Calculated properties

formula	functional	remark	result
Au (110) with an AcH₂ (110) overlayer	r2SCAN+rVV10	-	work of separation 2.19 J/m²; shortest distance across 1.89 Å; contact potential -3.17 eV
AlN (101̄0) with a Ta₂Se (001) overlayer	r2SCAN+rVV10	this method failed a lab check: work of separation	work of separation 0.582 J/m²
GaAs (111)A with a SrMg₂Bi₂ (0001) overlayer, coincidence cell 2	r2SCAN+rVV10	-	work of separation 0.960 J/m²; shortest distance across 2.71 Å; interface dipole -0.918 eV
P-6m2 NbN(10-10) on C2/m TiO(20-1)	r2SCAN+rVV10	-	work of separation 4.09 J/m²; shortest distance across 1.99 Å; contact potential 2.68 eV
Si (110) with a CaZn₂P₂ (0001) overlayer, coincidence cell 4	r2SCAN+rVV10	-	work of separation 1.14 J/m²; shortest distance across 2.31 Å; interface dipole -0.620 eV
Ni (110) with a Cu (110) overlayer, coincidence cell 3	r2SCAN+rVV10	-	work of separation 4.86 J/m²; shortest distance across 2.48 Å; contact potential 0.226 eV
Cu (100) with a NbSe₃ (001) overlayer, coincidence cell 4	r2SCAN+rVV10	-	work of separation 1.51 J/m²; shortest distance across 2.34 Å; contact potential 0.718 eV
Au (100) with a PdAs₂ (100) overlayer, coincidence cell 4	r2SCAN+rVV10	-	work of separation 1.77 J/m²; shortest distance across 2.44 Å; contact potential -0.338 eV
SrS (100) with a NaTmS₂ (101̄4) overlayer	r2SCAN+rVV10	-	work of separation 0.421 J/m²; shortest distance across 2.85 Å; interface dipole 0.257 eV
NaAlF₄ (010) with a Ni₂B (211) overlayer	r2SCAN+rVV10	this method failed a lab check: work of separation	work of separation 0.411 J/m²
ZnIn₂Te₄ (100) with a LaSe (100) overlayer	r2SCAN+rVV10	this method failed a lab check: work of separation	work of separation 0.943 J/m²
YAg (110) with an Y₅Si₃ (101̄0) overlayer	r2SCAN+rVV10	-	work of separation 2.34 J/m²; shortest distance across 2.74 Å; contact potential -0.413 eV
Pm-3m NiAl(110) on R-3c TeO3(12-32)	r2SCAN+rVV10	this method failed a lab check: work of separation	work of separation 4.91 J/m²
Pnnm RuAs2(010) on R-3c Al2O3(11-23)	r2SCAN+rVV10	-	work of separation 0.795 J/m²; shortest distance across 1.84 Å; interface dipole 0.143 eV
OsAs₂ (101) with a NaF (100) overlayer	r2SCAN+rVV10	-	work of separation 0.410 J/m²; shortest distance across 2.37 Å; interface dipole -1.87 eV
Fm-3m HfO2(110) on Pa-3 MgSe2(110)	r2SCAN+rVV10	-	work of separation 1.41 J/m²; shortest distance across 1.87 Å; interface dipole -1.71 eV
tetragonal ZrO₂ (100) with a tetragonal GeO₂ (110) overlayer, coincidence cell 2	r2SCAN+rVV10	-	work of separation 1.46 J/m²; shortest distance across 1.79 Å; interface dipole 2.49 eV
InAs (110) with an Ag₃PO₄ (110) overlayer	r2SCAN+rVV10	-	work of separation 1.04 J/m²; shortest distance across 2.20 Å; interface dipole -0.283 eV
Ba₃SnO (110) with a Pt (110) overlayer	r2SCAN+rVV10	-	work of separation 2.40 J/m²; shortest distance across 2.65 Å; contact potential 3.74 eV
Sb₂Se₃ (100) with a Gd₂BiO₂ (001) overlayer	r2SCAN+rVV10	this method failed a lab check: work of separation	work of separation 2.24 J/m²
Cr (111) with a TiSb₂ (112) overlayer	r2SCAN+rVV10	-	work of separation 2.88 J/m²; shortest distance across 2.52 Å; contact potential 0.681 eV
P63mc ZnS(10-10) [4H polytype] on P-4m2 InGaP2(001) [zincblende (100)]	r2SCAN+rVV10	-	work of separation 0.660 J/m²; shortest distance across 2.33 Å; interface dipole 0.491 eV
Er₂O₂Se (0001) with a Nd₂O₃ (011̄1) overlayer, coincidence cell 2	r2SCAN+rVV10	-	work of separation 1.83 J/m²; shortest distance across 2.24 Å; interface dipole -0.618 eV
InGaAs₂ (001) [zincblende (100)] with an AgIn₅Se₈ (001) overlayer	r2SCAN+rVV10	-	work of separation 0.817 J/m²; shortest distance across 2.51 Å; interface dipole -0.0513 eV